DFT results

| Crystal | Space group | Case | Theory | Remark | Result |
|---|---|---|---|---|---|
| diamond cubic Si | Fd-3m | Au on Si's site next to Sn on Si's site, net spin 2 μB at charge +1 and 1 μB at charge 0 | HISS | the spin is unsure; the carrier changes its orbital on the way; from an extrapolated curve; such barriers missed their lab check, and real ones can be far lower | classical capture barrier from the configuration-coordinate curves (electron capture at charge +1) 0.94 eV; classical capture barrier from the configuration-coordinate curves (hole capture at charge 0) 0.15 eV |
| monoclinic ZrO$_{2}$ | P2$_{1}$/c | substitutional N on the O site (N$_{\mathrm{O}}$), 3-fold Zr-coordinated O site, mean distance 2.09 Å, total magnetic moment 1 μB for q = +2 and 0 μB for q = +1, metastable configuration for q = +1 | DD-r2SCAN | it has rearranged away from the named sites; one charge is never the lowest (negative U); the host also self-traps holes; from an extrapolated curve; such barriers missed their lab check, and real ones can be far lower | classical capture barrier from the configuration-coordinate curves (hole capture at charge +1) 0.12 eV |